* BaCu₂S₂ (barium copper sulfide) (space group I4₁/amd), (001)-oriented surface: r²SCAN (remark: may be polar) surface energy γ 0.9 J/m2
* BiScS₃ (bismuth scandium sulfide) (space group Pnma): HSE06 calculated Eg 2.3 eV
* Dy₂ZnS₄ (dysprosium zinc sulfide) (space group Pnma): HSE06 (remark: 4f levels left out) calculated lowest direct bandgap 3.29 eV, calculated band gap including spin-orbit coupling 3.25 eV [experimental value: Dy2ZnS4 (orthorhombic): band gap 3.1 eV]
* PbTi₂O₆ (lead titanium oxide) (space group C2/m): HSE06 net spin moment 0.0 μ_B/atom
* Sc3AgO (space group I4/mcm): r²SCAN E_form -1.5 eV per atom
* TlSb₃S₅ (space group P2₁/c): r2SCAN+rVV10 shear elastic modulus 13 GPa, Young's modulus E 33 GPa
* Cu₃V₂O₈ (copper vanadium oxide) (space group P1̄): HSE06 phonon mean-free-path at a normalised accumulated thermal conductivity of 0.5 at 300 K (Peierls–Boltzmann equation, HSE06) 34.5 nm, τ_4ph⁻¹/τ_tot⁻¹ for heat-carrying phonons at T = 300 K (HSE06, Boltzmann equation) 11.3 %
* La₂SnTe (lanthanum tin telluride) (space group C2/c): Boltzmann equation in r2SCAN+rVV10 (remark: without scattering by electrons; metallic, and in good metals electrons carry most of the heat; the lattice part leaves out scattering by electrons, so may be too high) r2SCAN Boltzmann-transport lattice thermal conductivity anisotropy (highest/lowest direction) at 300 K 1.17, r2SCAN BTE phonon thermal conductivity κph in the direction of poorest heat conduction at 300 K 14.61 W m-1 K-1, κl,avg (300 K, phonon BTE, r2SCAN) 16.07 W m-1 K-1